Calculated properties

Ba₂BiTaO₆ (barium bismuth tantalum oxide) (R3̄)
functional: PBE
length of lattice vector a: 6.141 Å
c-axis lattice parameter: 14.82 Å
D_calc: 7.831 g/cm^3
⟨d_NN⟩: 2.190 Å
minimum distance from Bi to its nearest neighbors: 2.367 Å
maximum first-shell Bi–neighbour separation r_max: 2.367 Å

Ta2W2S5Se3 (Cm), +3% biaxial strain in the (100) plane
functional: PBE+D3(BJ)
length of lattice vector a: 25.02 Å
lattice constant b: 3.379 Å
c-axis lattice parameter: 5.851 Å
D_calc: 7.776 g/cm^3
⟨d_NN⟩: 2.472 Å
minimum distance from Ta to its nearest neighbors: 2.465 Å